DFT results

We ran rMS-RPBEl on a Ga_Si center (site 3 of 5) in Ge2Si5C5 [#156] (1 out of 20) and found that its density of electronic states g(E) within roughly 0.4 eV on either side of the Fermi level is 0.106 states/eV per atom.
We ran rVV10 on a neutral S_Se center (site 1 of 2) in Mo3VS6Se2 [#156] (calculated in a cell of 36 atoms) and found that its density of electronic states g(E) within roughly 0.4 eV on either side of the Fermi level is 0.169 states/eV per atom, its degree of spin polarisation around EF is -32.29 %, its total spin magnetic moment of the cell is 2.498 μ_B and its largest single-site spin moment (m_max) is 0.766 μ_B.
When Mg4RhGa [#140] is calculated with AM05, the density of electronic states g(E) within roughly 0.4 eV on either side of the Fermi level is 0.376 states/eV per atom.
When an In_Si center (site 2 of 3) in BaSi6 [#63] (1 out of 36) is calculated with DFT-HSE06, the density of electronic states g(E) within roughly 0.4 eV on either side of the Fermi level is 0.233 states/eV per atom.
We ran DFT-PBEsol on a neutral Ni-on-Al antisite in RuNiGaAl [Pmmm] (32-atom cell) and found that its density of electronic states g(E) within roughly 0.4 eV on either side of the Fermi level is 0.372 states/eV per atom.
When Pd2Cu13 [P-1] is calculated with DFT-HSE06, the density of electronic states g(E) within roughly 0.4 eV on either side of the Fermi level is 0.236 states/eV per atom.
When Cl substituting for Se (next to 3 Cr and 1 Mn) in AgCr4MnSe8 [I-4m2] (1 in 16) is calculated with DFT-r2SCAN, the density of electronic states g(E) within roughly 0.4 eV on either side of the Fermi level is 0.196 states/eV per atom, the degree of spin polarisation around EF is 74.45 %, the total spin magnetic moment of the cell is 33 μ_B and the largest single-site spin moment (m_max) is 4.404 μ_B.
When a neutral v_Si center (site 6 of 8) in ordered Si0.5Ge0.3125Sn0.1875 [#1] (calculated in a cell of 32 atoms) is calculated with BEEF-vdW, the density of electronic states g(E) within roughly 0.4 eV on either side of the Fermi level is 0.174 states/eV per atom.